Computed values

Compound & Space group & Case & Functional & Remark & Result \\
\hline
LiCaAlF$_6$ (LiCAF) & - & -1.5% (0001) biaxial strain & LDA & - & mean electron mass 0.57 m_e \\
trigonal Ga$_2$AlN$_2$P & P3m1 & +1.5% (0001) biaxial strain & PBE & - & lattice constant a 3.450 Å; lattice constant c 16.77 Å; density 4.333 g/cm³; mean distance to the nearest neighbour 2.029 Å; shortest distance from Al to its first shell of neighbours 1.898 Å; longest distance from Al to its first shell of neighbours 2.044 Å \\
tetragonal Pb$_3$GeSe$_4$ & P4/mmm & - & r2SCAN & - & volume 27.9 Å³/atom \\
trigonal SnSi$_3$C$_4$ & P3m1 & +0.75% (0001) biaxial strain & GFN1-xTB (tight binding) & - & volume 11.9 Å³/atom \\
hexagonal AgRu$_3$Si$_2$ & P6/mmm & - & PW91 & - & net moment 0.35 μB/atom \\
alpha-CsPbI$_3$ & - & at a pressure of 2 GPa & PBE & without LO-TO splitting & top optical phonon 102 cm-1 \\
rhombohedral Mg$_2$TiGeO$_6$ & R3 & -0.8% (0001) biaxial strain & PBE & - & strain normal to the (0001) plane 0.501 % \\
SnSiC2 & P3m1 & - & MACE-MPA-0 (machine-learned potential) & - & bulk modulus 168 GPa \\
InB2AlN4 & P-4m2 & - & PBEsol & - & shear modulus (Hill average) 140.0 GPa; Young's modulus (Hill average) 352.5 GPa; elastic constant C11 476.4 GPa; elastic constant C12 61.31 GPa; elastic constant C13 164.7 GPa \\
MoTe$_2$ & - & two-dimensional crystal, biaxial strain ε$_∥$ = -2.4% & PBE & - & mean distance to the nearest neighbour 2.715 Å; height between the outermost atoms 3.678 Å; shortest distance from Te to its first shell of neighbours 2.715 Å; longest distance from Te to its first shell of neighbours 2.715 Å \\
rhombohedral Cs$_4$InNbBr$_{12}$ & R$\bar{3}$m & uniaxial [11$\bar{2}$0] strain of +0.8% & PET-MAD-S 1.6 (machine-learned potential) & - & energy relative to the unstrained cell 0.030 meV/atom; uniaxial stress, positive in tension 0.069 GPa \\
TiSnTaSe$_6$ & - & two-dimensional crystal & PBEsol & - & energy of formation -0.69 eV/atom \\